Computed values

We ran r²SCAN+rVV10 on GaMe3 adsorbed on fluorinated α-Al2O3(0001), with 15.3 bridging F per nm² (coverage 0.73 per nm², intact) and found that its shortest nonbonded distance from adsorbate Ga to surface F is 3.20 Å.